Computed values

amorphous InGaZnO4 of low density (5.24 g/cm³), O atom (bonded to 2 In and 1 Ga; 2.73 Å from the defect) at an O vacancy (charge +2; the missing O was bonded to 1 In, 1 Ga and 1 Zn; nearest metals In at 2.3 Å, Zn at 2.4 Å, Ga at 2.8 Å, In at 3.1 Å and Ga at 3.4 Å)
functional: DFT (r2SCAN)
remark: such values missed their lab check; a learned potential made the glass
oxygen-17 quadrupolar coupling C_Q: 4.84 MHz
quadrupolar asymmetry parameter η$_{Q}$: 0.85